Simulation summary

Crystal; Symmetry; Case; measured; Functional; Remark; Calculated band gap [eV]
cesium germanium tribromide; Pm-3m, #221; in the CsSnBr3 lattice; -; LDA; -; 1.11
Ni3Zn; Pm-3m; -; -; r²SCAN+rVV10; -; 0.00
HfZrSiGeO8; I-4m2; -1.5% uniaxial strain along [110]; -; HSE06@PBE; -; 6.65
CGe2Si5; R3m, #160; -; -; GFN1-xTB (tight binding); -; 0.00
SnRbCsBr2Cl4; I-4m2, #119; -; -; HSE06@PBE; -; 3.18
rock-salt aluminum nitride; -; ε_biax = +0.8% in the (111) plane; AlN (phase not stated): band gap = 6.0 eV (gate dielectric); GW (G0W0 from PBE); -; 5.85
CdHgS2; P3m1, #156; in the HgZnS2 lattice; -; rev-vdW-DF2; -; 0.27
Cs2CdSeSO6; R-3m; R-3m order with 0% unlike pairs; -; LAK; -; 3.81
ZnMg2O3; P-6m2, #187; -; -; HSE06@PBE; -; 3.70
alpha-chromium; -; at a pressure of 9 GPa; Cr (bcc, Im-3m) at ambient pressure: band gap = 0 eV (a metal, no gap); GGA-PBEsol; -; 0.00
cubic SrZrO3; Pm-3m; -; -; GW (G0W0 from LDA); -; 5.18
PtZrGe; F-43m, #216; -; -; GW (G0W0 from PBE); -; 1.66
silica; C222_1, #20; ε_biax = -3% in the (100) plane; unstrained SiO2 (amorphous, fused silica): band gap = 9.0 eV (298 K); HSE; -; 7.65
Li2Co3Ni3C2; P-4m2; -; -; GGA-PBEsol; -; 0.00
ZnMgSe2; P-4m2, #115; -; -; GW (G0W0 from PBE); -; 2.68
2H-NbLiS2; P6_3/mmc, #194; uniaxially strained by -3.6% along [11-20], zero transverse strain; -; GW (G0W0 from PBE); -; 1.10
Al2YLaO6; P4/mmm, #123; -; -; HSE; -; 4.55
Pb2Pt; I4/mcm, #140; -; -; GGA-PBEsol; -; 0.00
ScTaN2; P63/mmc; -; -; revTPSS; -; 0.00
Ca4CSeI2; C2/m, #12; -; -; LDA; -; 0.84
Y2Sc2GaN5; Cm; on the lattice of Y2Sc2InN5; -; GGA-PBE; -; 0.87
SnSi5C6; R3; -1.6% biaxial strain in the (0001) plane; -; HSE06@PBE; -; 3.05
Sn2CSi; Pmm2, #25; -; -; GGA-PBE; -; 0.00
AlIn2AsSb2; P3m1, #156; ε_biax = +2% in the (0001) plane; -; HSE; doubtful: the gap is so narrow that the bands may be crossed or inverted; 0.14
molybdenum ditelluride; -; sheet, under an in-plane biaxial strain of +3.6%; -; HSE06@PBE; -; 1.41
SnPbCs2Br5Cl; Amm2, #38; -; -; HSE06@PBE; -; 1.26
ZnPbSeTe; R3m, #160; -; -; LAK; -; 0.94
SnSiO4; C2, #5; ε_biax = -3% in the (100) plane; -; HSE06@PBE; -; 4.68
GaInBSb3; P3m1, #156; -; -; HSE; -; 0.00
HgMg3O4; Cmmm, #65; ε_biax = -2.25% in the (100) plane; -; revPBE; -; 0.95
CuCoSi4; R-3m, #166; -; -; GGA-PBEsol; -; 0.00
wurtzite gallium nitride; -; ε_biax = -0.75% in the (0001) plane; unstrained GaN (P63mc): band gap = 3.39 eV (bulk); GW (G0W0 from PBE); -; 2.88